We ran harmonic transition-state theory on rev-vdW-DF2 on the surface reaction Rh(acac)(CO)2* → Rh(CH3C(O)CHC(CH2)O)(CO)2* + H* on the Rh(211) surface carrying 4.5 preadsorbed Si per square nanometre (1.78 nm² cell, acac: acetylacetonate) (remark: this method missed its lab check on clean surfaces' barriers; may be too fast, as any rise to the separated fragments isn't counted) and found that its log10 of the forward rate constant in s⁻¹ (200 °C) is 7.3, its log10 of the forward rate constant in s⁻¹ (300 °C) is 8.2, its log10 of the forward rate constant in s⁻¹ (400 °C) is 8.9 and its log10 of the reaction probability per collision from the gas (300 °C) is 0.0.